{"formula": "Al2In3LiS4Se4", "sg": "P-4", "xc": "HSE", "energy of mixing from LiIn5S4Se4 and LiAl5S4Se4 in the P-42m structure [meV/atom]": -9.985}
{"formula": "Ga2Al2Sb3P", "sg": "Pm", "xc": "DFT-LDA", "energy of mixing from GaAlSb2 and GaAlP2 in the R3m structure [meV/atom]": 40.25}